Computed values

[MACE-MPA-0 (machine-learned potential)] Sr2ScNbO6 (space group Pmm2): volume = 13.9 Å³/atom
[DFT (r2SCAN)] SrAl3Ga (space group F222): density of states within about 0.4 eV of the Fermi level = 0.228 states/eV per atom
[HSE06@PBE] Al2GaP3 (space group Cc), ε_biax = -1.5% in the (001) plane: theoretical smallest direct gap = 2.642 eV
[DFT (PBE)] AuCuSn8 (space group C222) (remark: doubtful: the k-mesh, or the interpolation on it, may be too coarse): volume = 25.5 Å³/atom
[DFT (PBEsol)] SrSnS3 (space group P63/mmc) (remark: doubtful): density of states within about 0.2 eV of the Fermi level = 0.132 states/eV per atom
[PBE+D3(BJ)] Y2OSeTe (space group R3m): formation energy = -2.24 eV/atom
[r²SCAN+SOC] cubic NaTaO3, strained +3% in shear between [110] and [001]: energy relative to the unstrained cell = 2.946 meV/atom, shear stress = 2.570 GPa
[r²SCAN+rVV10] TaMoTe4 (space group P-6m2): density of states within about 0.2 eV of the Fermi level = 0.480 states/eV per atom